Calculated properties

We ran ωB97M-V//ωB97X-D3(BJ) on dissociative ionization of gaseous NbOCl into NbCl + O⁺ + 2 e⁻ by electron impact (remark: not checked against measurements) and found that its thermochemical threshold at 0 K is 21.20 eV.

When the first intermediate in the cleavage of the Ga–As bond of the GaAs cluster model Ga(OH)2(H2O)-AsH2 by H3PO4 in aqueous solution (no further explicit waters, etchant at 1 mol/L, a path on which the metal first binds the new group; at this point: with the bond whole and a new group other than water on the metal) is calculated with B3LYP-D4/C-PCM, the Ga–As distance to the leaving group is 2.409 Å.

When the gas-phase reaction GeI4 + HF → GeFI3 + HI is calculated with ωB97M-V//PBE0-D3(BJ) (remark: not checked against measurements; the barrier from the reactants' complex may be much higher), the one-step activation enthalpy at 298 K relative to the separated reactants is 122.3 kJ mol⁻¹, the ΔG^‡ at 298 K, 1 bar for one step, referenced to isolated reactants is 160 kJ mol⁻¹, the ΔG^‡ at 500 K, 1 bar for one step, referenced to isolated reactants is 187 kJ mol⁻¹ and the ΔG^‡ at 700 K, 1 bar for one step, referenced to isolated reactants is 213 kJ mol⁻¹.

We ran PBEsol on rescaled r²SCAN geometries (VASP) on phosphorus replacing aluminum at the intrinsic stacking fault on the (111) plane in Al (Fm-3m, no. 225) (referenced to the corresponding site in the bulk crystal) (remark: not checked against measurements) and found that its E_seg (hexagonal stacking, 1.2 Å from the fault midplane) is -0.086 eV and its site energy at 3.5 Å from the fault center (cubic stacking) is -0.025 eV.

We ran rev-vdW-DF2 on C2H5* + O* → C2H4* + OH* on Ru(10-11) (remark: a lower path, on which other bonds change too, may exist) and found that its C–H distance in the transition state, breaking bond is 1.44 Å, its H-O separation at the saddle point for the nascent bond is 1.33 Å, its magnitude of the imaginary frequency at the transition state in the rigid-slab approximation is 1504 1/cm, its total net Bader charge of the adsorbed species in the TS geometry is -0.95 e and its zero-point vibrational energy correction to the forward reaction barrier is -0.16 eV.

When the aqueous ligand substitution [CoCl3(H2O)3] + Cl⁻ → [CoCl4(H2O)2]⁻ + H2O is calculated with ωB97M-V/SMD//B3LYP-D4 with no outer waters (remark: this method missed its lab check; the method's mean absolute error on like measurements is 8.1 log units; a closed shell was kept, though an open one is lower; a structure keeps a stray imaginary mode), the log10 of the complex formation constant at 25 °C is 4.0 and the ΔG°_rxn(25 °C) is -22.7 kJ mol⁻¹.

We ran r²SCAN ΔSCF on an In atom (with a share of the trapped electrons; neighbours O at 2.08, 2.17, 2.18 and 2.22 Å; nearest metal Zn at 2.65 Å; 1.86 Å from the defect) at an O vacancy (charge 0; the missing O was bonded to 3 In and 1 Zn; nearest metals Zn at 1.8 Å, In at 1.9 Å, In at 2.1 Å, In at 2.2 Å and In at 3.6 Å) in amorphous 2:1:1 indium-gallium-zinc oxide (remark: not checked against measurements; a learned potential made the glass; includes a lasting rearrangement of the glass) and found that its In 3d XPS binding energy shift vs. the mean over In atoms in the defect-free film is -0.45 eV.

We ran r²SCAN+rVV10 on a 4-atom Ru cluster on TiN(111) terminated by a complete O layer at the positions of the next N layer (adsorbed without reacting with the surface) (remark: this method missed its lab check; its magnetic state differs between methods; an idealized termination) and found that its energy of the heaped or upright form less the flat-lying form is 0.11 eV.

When SiClN(CH3)2(ads) on TiSi2(021) (C49 structure, Si termination, a < c < b) is calculated with optB88-vdW//rev-vdW-DF2 (remark: the same calculation in rev-vdW-DF2 missed its lab check), the E_f vs. CH4(g), NH3(g), SiH4(g), HCl(g) and H2(g) is -0.47 eV.

When the aqueous cleavage of the Al-O bond of [Al(OH)3-OSi(OH)3]⁻ (a cluster model of a silicate of Al) by H2O2 (keeping its O-O bond) (3 additional explicit waters, etchant concentration 1 mol L⁻¹, via initial coordination of the entering ligand to the metal, not the lowest route located) is calculated with ωB97M-V/C-PCM//B3LYP-D4 (remark: this method missed its lab check; the metal has fewer neighbors than in many solids, so may react far more easily than its film; the metal may hold too few waters; ωB97M-V's barriers on metals are below measured ones; forms with a further bridge, which can be much lower, were left out), the Gibbs free energy barrier at 25 °C (largest rise from the reactants or any preceding minimum) is 98.1 kJ mol⁻¹.

We ran PBEsol on monoclinic (P21/c) Hf0.75Zr0.25O2 with uncompensated vacancies on 4.69% of the O sites (stress-free, one quasi-random Hf24Zr8O61 cell) (remark: not checked against measurements) and found that its average clamped static dielectric constant is 19.3, its ε_∞ (mean) is 5.85, its lowest principal static dielectric constant at constant strain is 15.7, its intermediate principal static dielectric constant at constant strain is 20.0 and its largest principal static relative permittivity ε^S is 22.1.

When HfCl4 adsorbed on a full inhibitor layer of acetic acid (bound by AcOH → C2H3O2* + ½ H2; 7.2 per nm²), less one molecule per cell, on clean Pt(111) (simulation cell cross-section 1.67 nm²) is calculated with rev-vdW-DF2//r²SCAN+rVV10 (remark: not checked against measurements), the energy of molecular adsorption, with negative values meaning bound is -0.75 eV.